DFT results

r²SCAN+SOC run on W3MoC4 (space group P-6m2), (11-20) surface, 5.8 Å film (remark: doubtful: it includes the strain energy of another functional's geometry) finished: γ_surf = 3.9 J/m^2
r²SCAN+SOC run on La₃Cu (space group Pnma), Sr_{La} center (15-fold site), 1 in 24 (remark: doubtful: it includes the strain energy of another functional's geometry) finished: substitution energy E_sub = 0.4 eV
optB86b-vdW run on (101̄0) MgNi₂In surface (space group P6₃/mmc), 11.1 Å film finished: WF = 4.6 eV
DFT (r2SCAN) run on φ-AgIn2 (space group I4/mcm), Hf substituting for Ag, 1 in 8 finished: electronic density of states near the Fermi level (within about 0.4 eV) = 0.417 states/eV per atom
DFT-PBEsol run on Sc4AsSb3 (space group Cmmm), Sn substituting for Sb (site 2 of 2), 1 in 12 finished: substitution energy E_sub = 1.1 eV
GAM run on CaFeO2Cl (space group C2/m) (remark: not the ground state) finished: maximum local spin moment = 3.995 μ_B
DFT (r2SCAN) run on YWO₄ (space group C2/c), V_{O}⁰ center (3-fold site), 24-atom cell, from the pure elements finished: defect formation enthalpy ΔHf = 5.4 eV
DFT (r2SCAN) run on ScNiAlO4 (space group Imma), neutral Al vacancy, 28-atom cell, from the pure elements (remark: not the ground state; doubtful) finished: defect formation enthalpy ΔHf = 10.2 eV